First-principles data

Formula & Symmetry & Case & Functional & Remark & Result \\
\hline
Pt$_{4}$Ni$_{5}$ intermetallic & I4/mmm, no. 139 & (100) face, 15.6 Å thick & HSEsol & doubtful: the cells may be in different spin or electronic states, so their differences needn't come from the stated change & net moment 0.75 μB per atom \\
AsGa$_{3}$InP$_{3}$ & Amm2, no. 38 & Sn-on-Ga substitution (Sn$_{\mathrm{Ga}}$) (next to 1 As and 3 P), 1 in every 12 substituted & HSE & - & calculated widest gap near the Fermi level 1.386 eV; calculated gap between filled and empty levels 0.000 eV \\
Ge$_{2}$Si$_{3}$ & C2/c, no. 15 & (110) face, H-passivated thin film, t = 14.0 Å & HSE & - & calculated band gap 1.56 eV \\
BeSeTe$_{3}$Zn$_{3}$ & Cm, no. 8 & - & GGA-PBEsol & - & transverse speed of sound in a polycrystal 2.220 km/s; elastic Debye temperature 252.2 K \\
SrCa3Zn & Cm & (010) surface, 6.2 Å film & HSE12s & - & calculated band gap 0.00 eV \\
MgAgZn intermetallic & P$\bar{6}$m2, no. 187 & Li-on-Zn substitution (Li$_{\mathrm{Zn}}$), 1 in every 12 substituted & r2SCAN+D4 & doubtful: it includes the strain energy of another functional's geometry & substitution energy -0.10 eV \\
barium calcium telluride (BaCaTe$_{4}$) & P4/nbm, no. 125 & - & HSE & - & volume 35.0 Å³ per atom \\
Ti5P3 & P63/mcm & neutral H interstitial, 32-atom cell & GGA-PBEsol & - & density of states within about 0.4 eV of the Fermi level 0.840 states/eV per atom \\
CaMgYZn intermetallic & F$\bar{4}$3m, no. 216 & Al-on-Zn substitution (Al$_{\mathrm{Zn}}$), 1 in every 8 substituted & r²SCAN & - & density of states within about 0.4 eV of the Fermi level 0.639 states/eV per atom \\
ZrSe3 & P21/m & Ti substituting for Se (site 3 of 3), 1 in 24 & HSE06+D3(BJ) & doubtful & substitution energy 2.84 eV \\
CaI2 & R-3m & sheet, 1 layer & HSEsol & - & ionization potential 7.45 eV \\
Sb$_{3}$SnTe$_{4}$Y$_{8}$ & R$\bar{3}$m, no. 166 & neutral missing Sb atom (V$_{\mathrm{Sb}}$), 32-atom supercell & HSE & - & density of states within about 0.4 eV of the Fermi level 0.349 states/eV per atom \\
B1 AsIn & - & Ti-on-In substitution (Ti$_{\mathrm{In}}$), 1 in every 16 substituted & GGA-PBEsol & doubtful & density of states within about 0.4 eV of the Fermi level 0.480 states/eV per atom \\
Cd$_{4}$Hg$_{2}$Se$_{3}$Te$_{3}$ & P3m1, no. 156 & Ag-on-Hg substitution (Ag$_{\mathrm{Hg}}$) (next to 1 Se and 3 Te), 1 in every 6 substituted & HSE & doubtful: it includes the strain energy of another functional's geometry & substitution energy 0.65 eV \\
BaS$_{3}$Te & Pnma, no. 62 & Sr-on-Ba substitution (Sr$_{\mathrm{Ba}}$), Sr doping level: 12.5% & HSE & - & calculated widest gap near the Fermi level 2.733 eV; calculated gap between filled and empty levels 2.733 eV \\
Cd4Zn3Te7 & R3m & In substituting for Cd (site 1 of 4), 1 in 12 & r²SCAN & - & lattice constant a 4.494 Å; lattice constant c 78.25 Å; mean distance from the doped site to its 4 nearest neighbours 2.912 Å; change in volume per atom 0.830 % \\
Nb2Au & P4/nmm & (100) surface, 6.7 Å film & r²SCAN & - & work function 3.75 eV \\
zirconium molybdenum nitride (ZrMoN) & P4/nmm, no. 129 & (100) face, 6.4 Å thick & GGA-PBEsol & - & calculated band gap 0.00 eV \\
LaZnAl intermetallic & Imm2, no. 44 & (100) face, 4.6 Å thick & r2SCAN+D4 & - & work function 3.46 eV \\
Pd2In3 & P-3m1 & Ti substituting for In (6-fold site), 1 in 18 & r²SCAN & - & density of states within about 0.4 eV of the Fermi level 0.352 states/eV per atom \\
SrZn$_{2}$Al$_{2}$ intermetallic & - & (100) film, approximately 8 Å thick, indexed in the unit cell of the ordered structure & OFR2 & doubtful & density of states within about 0.2 eV of the Fermi level 0.470 states/eV per atom \\
YNb$_{2}$Pd$_{9}$ intermetallic & I4/mmm, no. 139 & neutral antisite Y on the Pd sublattice (Y$_{\mathrm{Pd}}$) (site 3 of 4), 24 atoms per supercell, pure elements as reference & HSE & doubtful: it includes the strain energy of another functional's geometry & defect formation energy 1.43 eV \\
AuAgIn$_{4}$ intermetallic & P4/mmm, no. 123 & (101) face, 7.6 Å thick & r2SCAN+SOC & - & surface energy 0.63 J/m² \\
magnesium rhodium germanide (Mg$_{3}$Rh$_{3}$Ge) & R$\bar{3}$m, no. 166 & neutral missing Ge atom (V$_{\mathrm{Ge}}$), 28 atoms per supercell, pure elements as reference & HSE & doubtful: it includes the strain energy of another functional's geometry & defect formation energy 3.91 eV \\
scandium palladium telluride (Sc$_{2}$Pd$_{9}$Te) & P4/mmm, no. 123 & - & HSE & - & energy of formation -0.82 eV per atom \\
delafossite CuLaO$_{2}$ & - & Te-on-Cu substitution (Te$_{\mathrm{Cu}}$), Te doping level: 25% & rVV10 & doubtful & net spin moment of the cell 0.000 μB; largest spin moment on one atom 0.000 μB \\
Mn$_{2}$Zn$_{5}$ intermetallic & C2/c, no. 15 & (110) face, 8.6 Å thick & GGA-PBEsol & not the ground state; doubtful & spin polarisation near the Fermi level -41.23 % \\
hafnium tin oxide (Hf$_{3}$SnO$_{8}$) & P2, no. 3 & P-on-O substitution (P$_{\mathrm{O}}$) (site 1 of 4), 1 in every 16 substituted & r2SCAN+D3(BJ) & - & calculated widest gap near the Fermi level 1.088 eV; calculated gap between filled and empty levels 0.395 eV \\
Mg4Ir2GeSi & P-6m2 & (11-20) surface, 10.5 Å film & LDA & doubtful: it includes the strain energy of another functional's geometry & surface energy 1.60 J/m² \\
calcium bismuth oxide (Ca$_{2}$BiO$_{4}$) & Fd$\bar{3}$m, no. 227 & - & HSE & - & density of states within about 0.4 eV of the Fermi level 0.334 states/eV per atom \\
strontium calcium antimonide (SrCaSb) & I4/mmm, no. 139 & (100) face, 9.7 Å thick & r2SCAN+D3(BJ)+SOC & - & electron affinity 2.48 eV \\
Ta$_{5}$Pt intermetallic & C2/m, no. 12 & (110) face, 9.5 Å thick & HSE & - & density of states within about 0.2 eV of the Fermi level 0.582 states/eV per atom \\